GeSi8C (R3m); PBEsol; density of states N(E) averaged over approximately E_F ± 0.2 eV 0.093 states/eV per atom; polycrystalline shear modulus in the Voigt-Reuss-Hill approximation 56.62 GPa; VRH Young's modulus 142.0 GPa; second-order elastic constant C11 162.4 GPa; second-order elastic constant C12 60.11 GPa; second-order elastic constant C13 50.38 GPa
Pd2AgSn (P4/mmm), on the lattice of Au2AgSn; OFR2; density of states N(E) averaged over approximately E_F ± 0.2 eV 0.404 states/eV per atom
L1₁-ordered PtCu, +3% (11-20) biaxial strain; LDA (VWN); density of states N(E) averaged over approximately E_F ± 0.2 eV 0.449 states/eV per atom; ⟨v_F⟩ 7.272 10⁵ m/s
HfPdGe (P-6m2); SCAN+rVV10; density of states N(E) averaged over approximately E_F ± 0.2 eV 0.326 states/eV per atom; ⟨v_F⟩ 6.268 10⁵ m/s
NbNiAl2 (Pmmn), in the NbNiCu2 lattice; PBEsol; density of states N(E) averaged over approximately E_F ± 0.2 eV 0.728 states/eV per atom
Zr2CS MAX phase, +1.5% (10-10) biaxial strain; AM05; density of states N(E) averaged over approximately E_F ± 0.2 eV 0.214 states/eV per atom
Nb2Ru (P-3m1), P = 6 GPa; HISS; density of states N(E) averaged over approximately E_F ± 0.2 eV 0.284 states/eV per atom
Sn2Ge5C (Cmm2), +1.6% biaxial (100) strain at constant perpendicular cell length; AM05+SOC; density of states N(E) averaged over approximately E_F ± 0.2 eV 0.151 states/eV per atom
Ba2SbZnN (P4/mmm); HSE06; density of states N(E) averaged over approximately E_F ± 0.2 eV 0.326 states/eV per atom
Cd2PtAg (P4/mmm); rev-vdW-DF2; density of states N(E) averaged over approximately E_F ± 0.2 eV 0.337 states/eV per atom
Zr4CdGa (I422), +2% [110] uniaxial strain; LDA; density of states N(E) averaged over approximately E_F ± 0.2 eV 1.035 states/eV per atom
Ti3Ir2Pt (P4/mmm), -1.2% (001) biaxial strain; mBEEF; density of states N(E) averaged over approximately E_F ± 0.2 eV 0.866 states/eV per atom; E_strained − E_unstrained 7.555 meV/atom; direction-averaged in-plane stress σ_ip (positive for tension) -5.740 GPa
Sn3HgS4 (Cmmm); HSE06; density of states N(E) averaged over approximately E_F ± 0.2 eV 0.095 states/eV per atom
NbRh2Al3 (P4/mmm), +1% (001) biaxial strain; HSE06; density of states N(E) averaged over approximately E_F ± 0.2 eV 0.332 states/eV per atom; E_strained − E_unstrained 2.760 meV/atom; direction-averaged in-plane stress σ_ip (positive for tension) 3.156 GPa
LaIr5Al2 (I4/mmm); SCAN; density of states N(E) averaged over approximately E_F ± 0.2 eV 0.490 states/eV per atom
CrCu5 (Cmmm), on the lattice of CrRh5; AM05; density of states N(E) averaged over approximately E_F ± 0.2 eV 0.496 states/eV per atom; spin polarization ratio near the Fermi energy -0.36 %; maximum site-projected spin moment 3.419 Bohr magnetons